* dissociative attachment of a free electron to TaCl5(OH2) (gas phase, products TaCl4(OH2)⁻ and Cl): PBE0-D3(BJ)//ωB97X-D3(BJ) (remark: not checked against measurements) thermochemical reaction threshold ΔE(0 K) 2.03 eV
* amorphous InGaZnO4 (cooled at 270 K/ps), Ga atom (bonded to 4 O; 2.33 Å from the defect) at interstitial H (charge +1; as a hydroxyl; nearest metals Ga at 2.3 Å, Zn at 2.5 Å, Zn at 2.7 Å, In at 2.8 Å and In at 3.5 Å): DFT (r2SCAN) (remark: not checked against measurements; a learned potential made the glass; includes a lasting rearrangement of the glass; without the cell's charged background, about 0.2 eV higher per unit of positive charge; with the core hole its sign may differ) initial-state contribution to the Ga 1s binding energy shift from the average over Ga atoms in the defect-free film -0.02 eV, initial-state Ga 1s core-level binding energy shift relative to the same atom in the defect-free structure 0.18 eV